Simulation summary

Calculations on a La3Si2(100) slab (No. 127) with GGA-PBE yield a work function of 2.46 eV.
With r²SCAN, we obtain for a Mo2N3(001) slab (No. 12) a work function of 7.15 eV.
With GGA-PBE, we obtain for the (110) surface of WSi (P4/nmm) a work function of 4.49 eV.
With r²SCAN+rVV10, we obtain for a D1a MoNi4(121) slab (treated as non-magnetic) a work function of 5.13 eV.
Calculations on a tetragonal CaSi2(101) slab with r²SCAN yield a work function of 2.72 eV.
Calculations on an AlB2-type YSi2(10-11) slab with GGA-PBE yield a work function of 4.04 eV. In experiments on YSi2 (phase not stated), the work function is 3 eV.
Calculations on the (0001) surface of Sc2Ti8As11 (P-6m2) with r²SCAN yield a work function of 5.79 eV.
With r²SCAN, we obtain for the (011) surface of RhPtGe (Pnma) a work function of 4.86 eV.
With r²SCAN, we obtain for the (110) surface of MoSi2-type Ti2Pd (I4/mmm) a work function of 4.08 eV.
With r²SCAN+rVV10, we obtain for a LiLu2Ru(100) slab (No. 225) a work function of 3.12 eV.
Calculations on a Hf5Pt4Sb(001) slab (No. 59) with r²SCAN+rVV10 yield a work function of 4.40 eV.
With r²SCAN, we obtain for a Ta5As4(110) slab (No. 87) a work function of 4.02 eV.
Calculations on a ZrAsTe(011) slab (No. 71) with r²SCAN+rVV10 yield a work function of 5.12 eV.
With r²SCAN, we obtain for a Ti6N2H(11-22) slab (No. 162) a work function of 3.29 eV.
Calculations on a B2 ScCu(211) slab with r²SCAN yield a work function of 3.40 eV.
Calculations on a CsCl-type ThTe(100) slab with GGA-PBE yield a work function of 4.32 eV.
With r²SCAN+rVV10, we obtain for a GaZrSe(001) slab (No. 129) a work function of 5.03 eV.
With r²SCAN, we obtain for the (0001) surface of Lu5Ir3 (P63/mcm) (another cut) a work function of 3.11 eV.
With r²SCAN, we obtain for a BaNiP(101) slab (No. 62) (treated as non-magnetic) a work function of 1.75 eV.
Calculations on a Mg2Ni3Si(10-11) slab (No. 166) (different cut, spin-unpolarized) with r²SCAN yield a work function of 3.43 eV.
With GGA-PBE, we obtain for the (110) surface of AuCu3-type YIn3 (Pm-3m) a work function of 3.88 eV.
With r²SCAN, we obtain for an AlSi5As8(001) slab (No. 111) a work function of 4.07 eV.
Calculations on a Sc3Zr(101) slab (No. 139) with GGA-PBE yield a work function of 3.03 eV.
With r²SCAN, we obtain for a CsPt4P(001) slab (No. 123) a work function of 0.97 eV.